{"compound": "trigonal yttrium zirconium nitride (Y3Zr2N4)", "space_group": "P-3m1, No. 164", "system": "(02-27) surface", "method": "GGA-PBEsol", "surface energy γ [J/m2]": 1.25}
{"compound": "trigonal zinc tin nitride (ZnSnN2)", "space_group": "P3m1, No. 156", "system": "(11-20) surface", "method": "r²SCAN", "surface energy γ [J/m2]": 1.52}
{"compound": "GaCsS2-mC16", "space_group": "C2/c, No. 15", "system": "(130) surface", "method": "r²SCAN", "surface energy γ [J/m2]": 0.19}
{"compound": "triclinic tantalum niobium vanadium telluride (TaNb2VTe8)", "space_group": "P-1, No. 2", "system": "(001) surface", "method": "r²SCAN", "surface energy γ [J/m2]": 0.06}
{"compound": "AgInGeS4", "space_group": "I-4", "system": "(105) surface", "method": "r2SCAN+rVV10", "surface energy γ [J/m2]": 0.60}
{"compound": "cubic TaMnCo4 intermetallic", "space_group": "F-43m, No. 216", "system": "(331) surface", "method": "r²SCAN", "surface energy γ [J/m2]": 2.77}
{"compound": "tetragonal strontium lanthanum iron oxide (SrLaFeO4)", "space_group": "I4mm, No. 107", "system": "(103) surface", "method": "r²SCAN", "surface energy γ [J/m2]": 1.21}
{"compound": "cubic NaCs2SbBr6", "space_group": "Fm-3m, No. 225", "system": "(331) surface", "method": "r2SCAN+rVV10", "surface energy γ [J/m2]": 0.28}
{"compound": "tetragonal HgCu2SiS4", "space_group": "I-42m, No. 121", "system": "(001) surface", "method": "r²SCAN", "surface energy γ [J/m2]": 0.37}
{"compound": "monoclinic Al9Si2O19B", "space_group": "Cm, No. 8", "system": "(001) surface", "method": "r²SCAN", "remark": "may be polar", "surface energy γ [J/m2]": 1.16}
{"compound": "perovskite SrIrO3", "space_group": "Pnma", "system": "(001) surface", "method": "r²SCAN", "surface energy γ [J/m2]": 1.32}
{"compound": "cubic K3SbSe3", "space_group": "P213, No. 198", "system": "(111) surface", "method": "r2SCAN+rVV10", "surface energy γ [J/m2]": 0.37}
{"compound": "Zr6FeTe2", "space_group": "P-62m", "system": "(10-10) surface", "method": "r²SCAN", "surface energy γ [J/m2]": 1.13}
{"compound": "Ta2NiAs", "space_group": "P21/m", "system": "(11-2) surface, no spin", "method": "GGA-PBEsol", "surface energy γ [J/m2]": 1.97}
{"compound": "NiAs-type MnSb", "space_group": "P63/mmc", "system": "(10-12) surface", "method": "r²SCAN", "surface energy γ [J/m2]": 0.70}
{"compound": "orthorhombic tungsten nickel boride (W2NiB2)", "space_group": "Immm, No. 71", "system": "(112) surface, spin-paired calculation", "method": "r²SCAN", "surface energy γ [J/m2]": 3.16}